antiperovskite Mn4N in Pm-3m by r²SCAN+rVV10 -> DOS near EF (about ±0.2 eV) 0.859 states/eV per atom, spin polarization around the Fermi energy -58.50 %, maximum local spin moment 3.954 μ_B [measured: ordered moment 0.9 μB (for Mn, face-centre site)]